Simulation summary

[harmonic transition-state theory on rev-vdW-DF2] bond scission of adsorbed CH₂C(O)O that gives CHC(O)O* and H* on iridium (100) (remark: this method missed its lab check on barriers): decadic logarithm of the forward rate coefficient in s⁻¹ at 200 °C = 9.1, decadic logarithm of the forward rate coefficient in s⁻¹ at 300 °C = 9.9, decadic logarithm of the forward rate coefficient in s⁻¹ at 400 °C = 10.5, log10 kb (s⁻¹ per site, unit coverages) at 300 °C = 6.3
[harmonic transition-state theory on optB88-vdW//rev-vdW-DF2] N₂O* → NO* + N* step on the (0001) facet of Ru precovered with 1.3 COD per nm², 1.59 nm² cell, cod: 1,5-cyclooctadiene (remark: the same calculation in rev-vdW-DF2 missed its lab check on clean surfaces' barriers): decadic logarithm of the forward rate coefficient in s⁻¹ at 200 °C = 11.8, decadic logarithm of the forward rate coefficient in s⁻¹ at 300 °C = 12.0, decadic logarithm of the forward rate coefficient in s⁻¹ at 400 °C = 12.2, log10 kb (s⁻¹ per site, unit coverages) at 300 °C = -7.2, log10 of the reactive sticking probability at 300 °C, assuming no blocking by the layer = 0.0
[harmonic transition-state theory on optB88-vdW//rev-vdW-DF2] reaction MoCp2Cl2* + O* → MoCpCl2* + cyclo[CH(O)CHCHCHCH]* on Mo(110) precovered with 9.1 O per nm², surface cell area 1.75 nm² (remark: the same calculation in rev-vdW-DF2 missed its lab check on clean surfaces' barriers; the barrier may be far too high, as the path may not begin at the reactant's lowest pose; only an estimate, as no saddle converged; may be too fast, as any rise to the separated fragments isn't counted): base-10 logarithm of the per-site forward rate constant in s⁻¹ at 200 °C and unit coverages = 2.0, base-10 logarithm of the per-site forward rate constant in s⁻¹ at 300 °C and unit coverages = 3.8, base-10 logarithm of the per-site forward rate constant in s⁻¹ at 400 °C and unit coverages = 5.2
[harmonic transition-state theory on RPBE//rev-vdW-DF2] reaction Rh(EtCp)(cod)* → Rh(cyclo[CH2CH2CHCHCH2CHCHCH])(EtCp)* + H* on Rh(211) precovered with 7.3 CO per nm², 1.78 nm² cell, cod: 1,5-cyclooctadiene (remark: the saddle has no imaginary mode on a rigid slab; may be too fast, as any rise to the separated fragments isn't counted; the reactant is unbound in this method, so this means little): decadic logarithm of the forward rate coefficient in s⁻¹ at 200 °C = 0.2, decadic logarithm of the forward rate coefficient in s⁻¹ at 300 °C = 2.3, decadic logarithm of the forward rate coefficient in s⁻¹ at 400 °C = 3.9
[harmonic transition-state theory on r2SCAN+rVV10//rev-vdW-DF2] elementary step RuCl₂* → RuCl* + Cl* at the Al/Ru-terminated (110) surface of RuAl (remark: the same calculation in rev-vdW-DF2 missed its lab check on barriers; the barrier may be too low, as DFT didn't follow the whole path; the slab's lower magnetic state isn't used): decadic logarithm of the forward rate coefficient in s⁻¹ at 200 °C = 8.4, decadic logarithm of the forward rate coefficient in s⁻¹ at 300 °C = 9.1, decadic logarithm of the forward rate coefficient in s⁻¹ at 400 °C = 9.6, log10 kb (s⁻¹ per site, unit coverages) at 300 °C = 6.7